DFT results

[r2SCAN+rVV10] Pt2Te3 [#166]: spin polarisation of the current, negative for the minority spin = 0.00 %, root-mean-square Fermi velocity = 6.79 10⁵ m/s, lowest plasma frequency of any direction = 2.33 eV, resistivity times mean free path = 27.0 10⁻¹⁶ Ω m², resistivity times mean free path, along the best axis = 21.0 10⁻¹⁶ Ω m², resistivity times mean free path, along the worst axis = 63.0 10⁻¹⁶ Ω m²
[r²SCAN] Pd2BiTe [#187]: spin polarisation of the current, negative for the minority spin = 0.00 %, lowest plasma frequency of any direction = 4.78 eV, highest plasma frequency of any direction = 5.46 eV, resistivity times mean free path = 13.4 10⁻¹⁶ Ω m², resistivity times mean free path, along the best axis = 12.7 10⁻¹⁶ Ω m², resistivity times mean free path, along the worst axis = 15.0 10⁻¹⁶ Ω m²
[r²SCAN] WSi [#63]: spin polarisation of the current, negative for the minority spin = 0.00 %, lowest plasma frequency of any direction = 3.45 eV, highest plasma frequency of any direction = 4.43 eV, resistivity times mean free path = 16.8 10⁻¹⁶ Ω m², resistivity times mean free path, along the best axis = 14.1 10⁻¹⁶ Ω m², resistivity times mean free path, along the worst axis = 20.6 10⁻¹⁶ Ω m²
[r²SCAN] TiV3 [#225]: spin polarisation of the current, negative for the minority spin = 17 %, lowest plasma frequency of any direction = 4.69 eV, highest plasma frequency of any direction = 4.69 eV, resistivity times mean free path = 7.9 10⁻¹⁶ Ω m², resistivity times mean free path, along the best axis = 7.9 10⁻¹⁶ Ω m², resistivity times mean free path, along the worst axis = 7.9 10⁻¹⁶ Ω m²
[r²SCAN] InHf4N3 [P63/mmc]: spin polarisation of the current, negative for the minority spin = 0.00 %, lowest plasma frequency of any direction = 2.74 eV, highest plasma frequency of any direction = 2.87 eV, resistivity times mean free path = 28.3 10⁻¹⁶ Ω m², resistivity times mean free path, along the best axis = 27.5 10⁻¹⁶ Ω m², resistivity times mean free path, along the worst axis = 29.8 10⁻¹⁶ Ω m²
[r²SCAN] SrAg4Cd [Cmmm]: spin polarisation of the current, negative for the minority spin = 0.00 %, lowest plasma frequency of any direction = 5.06 eV, highest plasma frequency of any direction = 7.61 eV, resistivity times mean free path = 12.9 10⁻¹⁶ Ω m², resistivity times mean free path, along the best axis = 9.0 10⁻¹⁶ Ω m², resistivity times mean free path, along the worst axis = 18.3 10⁻¹⁶ Ω m²
[r²SCAN] ZrOsSi [#62]: spin polarisation of the current, negative for the minority spin = 0.00 %, lowest plasma frequency of any direction = 0.79 eV, highest plasma frequency of any direction = 1.16 eV, resistivity times mean free path = 143.9 10⁻¹⁶ Ω m², resistivity times mean free path, along the best axis = 131.7 10⁻¹⁶ Ω m², resistivity times mean free path, along the worst axis = 155.2 10⁻¹⁶ Ω m²
[r²SCAN] PdAuTe4 [#164]: spin polarisation of the current, negative for the minority spin = 0.00 %, lowest plasma frequency of any direction = 6.56 eV, highest plasma frequency of any direction = 6.92 eV, resistivity times mean free path = 9.7 10⁻¹⁶ Ω m², resistivity times mean free path, along the best axis = 8.9 10⁻¹⁶ Ω m², resistivity times mean free path, along the worst axis = 10.2 10⁻¹⁶ Ω m²
[r²SCAN] C40 TaSi2 [P6422]: spin polarisation of the current, negative for the minority spin = 0.00 %, lowest plasma frequency of any direction = 3.34 eV, highest plasma frequency of any direction = 4.20 eV, resistivity times mean free path = 19.7 10⁻¹⁶ Ω m², resistivity times mean free path, along the best axis = 19.5 10⁻¹⁶ Ω m², resistivity times mean free path, along the worst axis = 20.3 10⁻¹⁶ Ω m²
[r²SCAN] ordered Hf0.5Zr1.5C [#166]: spin polarisation of the current, negative for the minority spin = 0.00 %, lowest plasma frequency of any direction = 2.76 eV, highest plasma frequency of any direction = 3.07 eV, resistivity times mean free path = 27.4 10⁻¹⁶ Ω m², resistivity times mean free path, along the best axis = 24.2 10⁻¹⁶ Ω m², resistivity times mean free path, along the worst axis = 29.3 10⁻¹⁶ Ω m²
[r²SCAN] MgTi3Ni4 [#166]: spin polarisation of the current, negative for the minority spin = 0.00 %, lowest plasma frequency of any direction = 2.31 eV, highest plasma frequency of any direction = 3.18 eV, resistivity times mean free path = 15.8 10⁻¹⁶ Ω m², resistivity times mean free path, along the best axis = 13.5 10⁻¹⁶ Ω m², resistivity times mean free path, along the worst axis = 24.0 10⁻¹⁶ Ω m²
[r²SCAN] ordered Hf0.75Zr0.25N [#166]: spin polarisation of the current, negative for the minority spin = 0.00 %, lowest plasma frequency of any direction = 7.62 eV, highest plasma frequency of any direction = 8.18 eV, resistivity times mean free path = 7.9 10⁻¹⁶ Ω m², resistivity times mean free path, along the best axis = 7.6 10⁻¹⁶ Ω m², resistivity times mean free path, along the worst axis = 8.6 10⁻¹⁶ Ω m²
[r²SCAN] HfTaAs [#62]: spin polarisation of the current, negative for the minority spin = 0.00 %, lowest plasma frequency of any direction = 2.94 eV, highest plasma frequency of any direction = 3.51 eV, resistivity times mean free path = 19.8 10⁻¹⁶ Ω m², resistivity times mean free path, along the best axis = 17.5 10⁻¹⁶ Ω m², resistivity times mean free path, along the worst axis = 24.4 10⁻¹⁶ Ω m²
[r2SCAN+rVV10] Ni3Tl2S2 [#166]: spin polarisation of the current, negative for the minority spin = 14 %, root-mean-square Fermi velocity = 3.23 10⁵ m/s, lowest plasma frequency of any direction = 2.37 eV, resistivity times mean free path = 21.6 10⁻¹⁶ Ω m², resistivity times mean free path, along the best axis = 19.0 10⁻¹⁶ Ω m², resistivity times mean free path, along the worst axis = 29.7 10⁻¹⁶ Ω m²
[r²SCAN] SrPtIn2 [Cmcm]: spin polarisation of the current, negative for the minority spin = 0.00 %, lowest plasma frequency of any direction = 3.39 eV, highest plasma frequency of any direction = 4.86 eV, resistivity times mean free path = 19.1 10⁻¹⁶ Ω m², resistivity times mean free path, along the best axis = 15.1 10⁻¹⁶ Ω m², resistivity times mean free path, along the worst axis = 26.6 10⁻¹⁶ Ω m²
[r²SCAN] Y3Te2 [#166]: spin polarisation of the current, negative for the minority spin = 0.00 %, lowest plasma frequency of any direction = 1.77 eV, highest plasma frequency of any direction = 1.98 eV, resistivity times mean free path = 40.0 10⁻¹⁶ Ω m², resistivity times mean free path, along the best axis = 36.1 10⁻¹⁶ Ω m², resistivity times mean free path, along the worst axis = 50.9 10⁻¹⁶ Ω m²